zinc-blende GaP, v(P) defect, total magnetization (μB): 0 for q = -1, 1 for q = -2 by HSE06 (remark: one charge is never the lowest (negative U); such barriers missed their lab check, and real ones can be far lower) -> classical e⁻ capture barrier (CCD curve crossing, q_initial = -1) 0.01 eV, Marcus barrier for electron capture in charge state -1 0.01 eV
ZB GaAs, F(As) defect, total magnetization (μB): 1 for q = +1, 0 for q = 0 by HISS (remark: one charge is never the lowest (negative U); it has rearranged away from the named sites; one vibration describes it poorly; such barriers missed their lab check, and real ones can be far lower) -> classical e⁻ capture barrier (CCD curve crossing, q_initial = +1) 0.15 eV
CuAu-I ordered InGaAs2 in P-4m2, Ta on Ga's site, net spin 0 μB at charge +2 and 1 μB at charge +1 by DD-r2SCAN (remark: such barriers missed their lab check, and real ones can be far lower) -> classical e⁻ capture barrier (CCD curve crossing, q_initial = +2) 0.32 eV, Marcus barrier for electron capture in charge state +2 0.32 eV, classical activation energy for hole capture at charge +1, from the CC diagram 0.00 eV, Marcus barrier for valence-band hole capture by the +1 charge state 0.00 eV
wurtzite AlN in P63mc, Co on Al's site, net spin 4 μB at charge 0 and 3 μB at charge -1 by HISS (remark: from an extrapolated curve; such barriers missed their lab check, and real ones can be far lower) -> classical activation energy for hole capture at charge -1, from the CC diagram 0.82 eV
monoclinic HfO2 in P2_1/c, no. 14, Lu(Hf)–v(O) pair, O site surrounded by 3 Hf atoms averaging 2.08 Å away, m_tot(q = +1) = 0 μB, m_tot(q = 0) = 1 μB, q = 0 not in its ground-state configuration by r2SCAN (remark: the host also self-traps holes; such barriers missed their lab check, and real ones can be far lower) -> classical activation energy for hole capture at charge 0, from the CC diagram 0.94 eV, Marcus barrier for valence-band hole capture by the 0 charge state 0.76 eV
bixbyite In2O3, Te(O) defect, total magnetization (μB): 0 for q = +2, 1 for q = +1 by HSE06 (remark: one charge is never the lowest (negative U); the host also self-traps holes; such barriers missed their lab check, and real ones can be far lower) -> classical activation energy for hole capture at charge +1, from the CC diagram 0.30 eV
A-type La2O3, F(O) defect, 6-fold La-coordinated O site, mean distance 2.73 Å, total magnetic moment 0 μB for q = +1 and 1 μB for q = 0 by HSE06 (remark: from an extrapolated curve; such barriers missed their lab check, and real ones can be far lower) -> classical e⁻ capture barrier (CCD curve crossing, q_initial = +1) 0.11 eV, Marcus barrier for electron capture in charge state +1 0.13 eV
anatase TiO2, Mg(Ti) defect, total magnetization (μB): 1 for q = -1, 0 for q = -2 by DD-r2SCAN (remark: one charge is never the lowest (negative U); such barriers missed their lab check, and real ones can be far lower) -> classical e⁻ capture barrier (CCD curve crossing, q_initial = -1) 0.27 eV
diamond cubic Si in Fd-3m, Ga on Si's site next to Ga on Si's site, net spin 1 μB at charge -1 and 0 μB at charge -2 by HISS (remark: the pair isn't bound at some charges; such barriers missed their lab check, and real ones can be far lower) -> classical e⁻ capture barrier (CCD curve crossing, q_initial = -1) 0.00 eV, Marcus barrier for electron capture in charge state -1 0.00 eV, Marcus barrier for valence-band hole capture by the -2 charge state 0.70 eV
ZrHfO4 in Pc, no. 7, Y(Zr) defect, total magnetization (μB): 1 for q = 0, 0 for q = -1 by HISS (remark: the same atoms are lower as another defect; the carrier changes its orbital on the way; the host also self-traps holes; from an extrapolated curve; such barriers missed their lab check, and real ones can be far lower) -> classical activation energy for hole capture at charge -1, from the CC diagram 0.01 eV
4H-SiC in P6_3mc, no. 186, Ge(Si)–H(i) pair, quasi-cubic (k) Si site, total magnetic moment 0 μB for q = +1 and 1 μB for q = 0, metastable configuration for q = +1 by DD-r2SCAN (remark: one charge is never the lowest (negative U); one vibration describes it poorly; from an extrapolated curve; such barriers missed their lab check, and real ones can be far lower) -> classical e⁻ capture barrier (CCD curve crossing, q_initial = +1) 0.13 eV, Marcus barrier for electron capture in charge state +1 0.14 eV, Marcus barrier for valence-band hole capture by the 0 charge state 0.01 eV
rutile SnO2, v(Sn) defect, total magnetization (μB): 2 for q = -2, 1 for q = -3 by HISS (remark: one charge is never the lowest (negative U); such barriers missed their lab check, and real ones can be far lower) -> classical e⁻ capture barrier (CCD curve crossing, q_initial = -2) 0.02 eV, Marcus barrier for electron capture in charge state -2 0.02 eV, Marcus barrier for valence-band hole capture by the -3 charge state 0.38 eV
wurtzite GaN, Cd(Ga)–v(Ga) pair, net magnetization 2 μB (q = 0), 3 μB (q = -1), metastable geometry for q = 0 by HSE06 (remark: the same atoms are lower as another defect; may be a broken-symmetry spin state; the spin is unsure; the carrier changes its orbital on the way; from an extrapolated curve; such barriers missed their lab check, and real ones can be far lower) -> classical activation energy for hole capture at charge -1, from the CC diagram 0.13 eV
β-Ga2O3, Sb(Ga) defect, 6-fold O-coordinated Ga site, mean distance 2.00 Å, total magnetic moment 0 μB for q = +2 and 1 μB for q = +1 by HISS (remark: one charge is never the lowest (negative U); from an extrapolated curve; such barriers missed their lab check, and real ones can be far lower) -> classical e⁻ capture barrier (CCD curve crossing, q_initial = +2) 0.08 eV, Marcus barrier for electron capture in charge state +2 0.10 eV
α-quartz GeO2 in P3_121, no. 152, F(O) defect, total magnetization (μB): 0 for q = +1, 1 for q = 0 by HSE06 (remark: one charge is never the lowest (negative U); one vibration describes it poorly; such barriers missed their lab check, and real ones can be far lower) -> classical activation energy for hole capture at charge 0, from the CC diagram 1.14 eV
α-Al2O3 in R-3c, no. 167, Co(Al) defect, total magnetization (μB): 1 for q = +1, 0 for q = 0 by r2SCAN (remark: such barriers missed their lab check, and real ones can be far lower) -> classical activation energy for hole capture at charge 0, from the CC diagram 0.00 eV, Marcus barrier for valence-band hole capture by the 0 charge state 0.00 eV
beta-Si3N4 in P63/m, O on N's site next to interstitial H, on the N site with 3 Si neighbours at a mean 1.73 Å, net spin 0 μB at charge +2 and 1 μB at charge +1 by HISS (remark: one charge is never the lowest (negative U); the pair isn't bound at some charges; the carrier changes its orbital on the way; such barriers missed their lab check, and real ones can be far lower) -> classical activation energy for hole capture at charge +1, from the CC diagram 1.78 eV